Calculated properties

When bulk tetragonal (P42/nmc) HfO2 (clamped to the polar phase's lattice in its (100) plane, pseudocubic indices, fourfold axis in the plane along the polar phase's long axis) is calculated with LDA on r2SCAN+rVV10 geometries (remark: not checked against measurements), the energy relative to the polar phase at that lattice is 81 meV per formula unit.

We ran transition-state theory on CCSD(T)//PBE0-D3(BJ) on the gas-phase reaction MoCpEt(CO)3 + SiH4 → MoCpH(CO)3 + SiH3Et (remark: not checked against measurements; oxidative addition wasn't searched) and found that its log10 k$_{eff}$ (s⁻¹) per molecule at 100 Pa co-reactant pressure and 200 °C is -28.0, its log10 k$_{eff}$ (s⁻¹) per molecule at 100 Pa co-reactant pressure and 300 °C is -22.6 and its log10 k$_{eff}$ (s⁻¹) per molecule at 100 Pa co-reactant pressure and 400 °C is -18.8.

When the reaction N-H* + HfCp(NMe2)3 → N-Hf(C5H5)(NMe2)2* + HNMe2 (HfCp(NMe2)3 = (cyclopentadienyl)tris(dimethylamido)hafnium) at a full inhibitor layer of trichloro(propyl)silane (bound by Si(nPr)Cl3 + H* → SiC3H7Cl2* + HCl; 2.6 per nm²), less one molecule per cell, on amorphous Si$_{3}$N$_{4}$, surface groups: 4.3 NH$_{2}$/nm² + 4.3 NH/nm² (cell footprint 1.16 nm², gas pressure set to 10 Pa) is calculated with transition-state theory on r2SCAN+rVV10 (remark: not checked against measurements; its edge-sharing tetrahedra may be unusually reactive; one patch of a glass that a learned potential made; the slab has a lower form; with estimated vibrations), the Arrhenius activation energy E$_{a}$ with the adsorbed state as initial state, T = 250 °C is 1.77 eV, the base-10 logarithm of the Arrhenius A factor for reaction from the adsorbed precursor state in s⁻¹ at 250 °C is 8.4, the log10(k/s⁻¹) from the adsorbed state at 250 °C is -8.7, the base-10 logarithm of the reverse rate coefficient in s⁻¹ at 250 °C is 10.3 and the log10 γ (γ = reaction probability per collision) at 250 °C is -22.0.

We ran r2SCAN+rVV10 on an adsorbed Mo monomer on Ta(110) stretched biaxially by 3% (remark: the program warned about an electronic state) and found that its nearest Ta neighbor distance at the minimum-energy binding site is 2.49 Å, its height above the topmost atom of the clean surface at the most stable adsorption site is 1.42 Å, its Bader partial charge at the energetically preferred site is -0.65 e and its absolute Hirshfeld spin moment of the adatom at its most stable site is 0.01 Bohr magnetons.

We ran r2SCAN on Rh self-diffusion along the Σ11 (113)[1-10] symmetric tilt grain boundary in fcc Rh (remark: this method missed its lab check) and found that its formation energy of a Rh vacancy, E$_{f}$^vac is 1.55 eV and its energy of formation of a Rh self-interstitial is 4.18 eV.

We ran r2SCAN on an In atom (neighbours O at 2.07, 2.10, 2.13, 2.19, 2.20 and 2.30 Å; nearest metal In at 3.17 Å; 2.67 Å from the defect) at interstitial H (charge 0; as H on metal; nearest metals Ga at 1.9 Å, Ga at 2.5 Å, In at 2.7 Å, Ga at 2.7 Å and In at 2.7 Å) in amorphous indium gallium oxide with an atomic In:Ga ratio of 1:1 (remark: a learned potential made the glass; this form is never the stable one in HSE06) and found that its s-orbital spin population in the atom's PAW sphere is -0.002 electrons, its p spin population ρ$_{p}$ inside the atom's PAW sphere is -0.002 electrons and its net spin of d character in the atom's projector augmented-wave sphere is 0.001 electrons.

When decomposition of adsorbed CH$_{3}$CH to adsorbed CH$_{3}$ and adsorbed CH on the Ir(211) surface is calculated with harmonic transition-state theory on rev-vdW-DF2 (remark: this method missed its lab check on barriers), the log10 k$_{f}$(200 °C) in s⁻¹ is 2.9, the log10 k$_{f}$(300 °C) in s⁻¹ is 4.6, the log10 k$_{f}$(400 °C) in s⁻¹ is 5.9 and the log10 of the backward rate constant in site⁻¹ s⁻¹ at 300 °C and unit coverages is 1.3.

When a Si self-interstitial in orthorhombic lutetium monosilicide (LuSi) [Cmcm] (lowest-energy non-dumbbell interstitial found, in an open site) is calculated with r2SCAN, the ΔV$_{rel}$, 96-site supercell is 18.4 Å³ and the Q$_{Bader}$(Si_i) is -1.10 e.

When a short-circuited capacitor of tetragonal P4mm BaTiO$_{3}$(001) with Ru-terminated RuAl(001) electrodes (16 cation planes thick, ending in TiO2 below and BaO above, CsCl-type RuAl strained to fit the film, abrupt single-domain model) is calculated with r2SCAN+rVV10 (remark: not checked against measurements; the electrode is strained by up to 5.9%; carriers spilled into the film in r2SCAN+rVV10, so barriers and fields reflect a pinned band edge, not the interface; such voltages were far off in lab checks, mostly with the wrong sign), the V$_{bi}$ at D = 0 (top electron barrier minus bottom) is -0.48 V.

When adsorbed H$_{2}$O on Si(111):F with every surface Si site bearing one F (molecularly adsorbed at 0.87 per nm²) is calculated with HSE06-D3//r2SCAN+rVV10 (remark: not checked against measurements; an idealized termination), the binding energy to the surface (negative if bound) is -0.18 eV.

When single Ga atom on freestanding 1H-phase MoS$_{2}$ monolayer with two S vacancies on opposite faces at nearest sites is calculated with rev-vdW-DF2 on r2SCAN+rVV10 geometries (remark: the same calculation in r2SCAN+rVV10 missed its lab check), the binding energy at the global-minimum site with respect to the free atom, positive if bound is 2.37 eV, the energy at the top of the pass-through barrier, relative to the atom far from the sheet is 0.76 eV, the energy relative to an adatom on the pristine sheet at its deepest site is -1.06 eV and the saddle-point energy for permeation through the sheet, relative to an adatom on the pristine sheet is 2.07 eV.

We ran DD-PBE0 on HSE06 geometries on Fe on Si's site in Si2N2O [Cmc21] (charge 0, spin 2, about C1 symmetry, nucleus: N with 2 Si at 1.70 Å and 1 Fe at 1.88 Å, 1.88 Å from the atom with the most spin) and found that its a$_{iso}$(¹⁴N) is 8.56 MHz, its ¹⁴N anisotropic hyperfine constant b (A∥ = a + 2b) is -1.21 MHz, its ¹⁴N nuclear quadrupole coupling constant is -1.56 MHz and its N↑ − N↓ in the atom's Voronoi cell is 0.177 electrons.

When the gas-phase ligand exchange TiI4 + SiCl4 → TiClI3 + SiCl3I is calculated with transition-state theory with Eckart tunneling on ωB97M-V//ωB97X-D3(BJ) (remark: not checked against measurements), the log10 of the bimolecular rate constant in cm³/(molecule·s) at 100 °C (high-pressure limit) is -32.7, the log10 of the bimolecular rate constant in cm³/(molecule·s) at 200 °C (high-pressure limit) is -28.9, the log10 of the bimolecular rate constant in cm³/(molecule·s) at 300 °C (high-pressure limit) is -26.3 and the log10 of the bimolecular rate constant in cm³/(molecule·s) at 400 °C (high-pressure limit) is -24.5.

We ran rev-vdW-DF2 on the reaction SiHSiH* → 2 SiH* on Ru(10-15) (remark: this method missed its lab check; an adsorbate has partly split) and found that its reaction barrier measured from the adsorbed reactant is 0.86 eV.

We ran r2SCAN on substitutional Sn on the Ga site neighboring substitutional N on the O site in monoclinic IGZO (InGaZnO$_{4}$) [P2/m] (cation-ordered supercell, global-minimum configuration found per charge state) (remark: not checked against measurements) and found that its lowest eigenvalue of the elastic dipole tensor in charge state 0 (positive for lattice expansion) is 8.3 eV, its middle principal value of the elastic dipole tensor P$_{ij}$ at q = 0 (positive = expands the crystal) is 9.5 eV and its maximum eigenvalue of the elastic dipole tensor P$_{ij}$ for q = 0 (positive = expansive) is 11.6 eV.

When solid Ga(C9H11F6N2O)(Me)2 (C9H11F6N2O has SMILES CN(C)CCN=C(C=C([O-])C(F)(F)F)C(F)(F)F) (molecular crystal, space group P21/c, 4 formula units per primitive cell, hypothetical packing copied from the In analogue, an ordered model of a disordered crystal) is calculated with r2SCAN+rVV10//rev-vdW-DF2 (remark: the same calculation in rev-vdW-DF2 missed its lab check on differences between like compounds; melting and decomposition are ignored), the log10 of the 25 °C saturation vapor pressure in Pa is -2.7, the log10 of the 75 °C saturation vapor pressure in Pa is 0.1, the log10 of the 125 °C saturation vapor pressure in Pa is 2.2 and the sublimation point at 1 Torr is 395 K.